Simulation summary

Formula & System & Functional & Remark & ¹⁷O quadrupolar coupling constant C_Q [MHz] & Asymmetry parameter η of the electric field gradient tensor \\
\hline
a-InGaZnO4 (cooling rate 3 K/ps) & O atom (bonded to 1 In, 2 Ga and 1 Zn; 2.82 Å from the defect) at an O vacancy (charge 0; the missing O was bonded to 1 In, 1 Ga and 1 Zn; nearest metals Ga at 1.5 Å, Zn at 1.8 Å, In at 1.8 Å, In at 3.4 Å and Zn at 3.4 Å) & r2SCAN & such values missed their lab check; a learned potential made the glass & 2.59 & 0.69 \\